Calculations on a neutral Nb vacancy (5-fold site) in Nb4CN2 (I-4m2) (35-atom cell, from the pure elements) with MACE-MPA-0 (machine-learned potential) yield a ΔE_f of 2.3 eV.

Calculations on monoclinic hafnium vanadium sulfide (HfVS4) (Pc) with HSE06 yield a maximum site-projected spin moment of 1.375 μB.

Calculations on the (10-10) surface of hexagonal close-packed Pd (4.8-Å-thick slab) with BLYP yield a surface energy of 0.9 J m⁻². When Pd (fcc, Fm-3m) is measured, the mean surface energy is 2.1 J/m².

With LDA, we obtain for a (10-10) film of cadmium oxide (CdO) (ca. 12 Å thick, outermost cadmium exchanged for nickel) a density of states within about 0.2 eV of the Fermi energy of 0.450 states/eV per atom, a spin polarisation near the Fermi level of -64.46 % and a maximum site-projected spin moment of 1.238 μB.

With PBE, we obtain for the (010) surface of orthorhombic Ga3PAs2 (Imm2) (12.0-Å-thick slab) an ionization energy of 5.0 eV.

Calculations on triclinic zinc cadmium mercury telluride (ZnCdHg10Te12) (P1) with PET-OMAD-S (machine-learned potential) yield a ΔE_f of -0.1 eV per atom.

With LDA, we obtain for Pb4SeSTe2 (P4/mmm) (remark: doubtful: the gap is so narrow that the bands may be crossed or inverted) a calculated VBM–CBM gap of 0.1 eV.

With PET-MAD-S 1.6 (machine-learned potential), we obtain for cubic ordered GaSb0.25P0.75 (P-43m) a Hill shear modulus of 43.38 GPa, a Young's modulus (Voigt–Reuss–Hill average) of 107.5 GPa, a ΔH_mix relative to GaP (F-43m) and GaSb (F-43m) of 66.12 meV per atom, a polycrystalline Poisson's ratio ν (Hill average) of 0.239, an empirical-model Hv of 6.550 GPa and an isotropic aggregate V_P of 5.241 km/s.